Computed values

Formula, System, Method, Surface energy per unit area [J/m²]
L12 Pd3Sn, "(311) face, 3.6 Å thick layer", PET-OMat-S+D3(BJ) (machine-learned potential), 1.95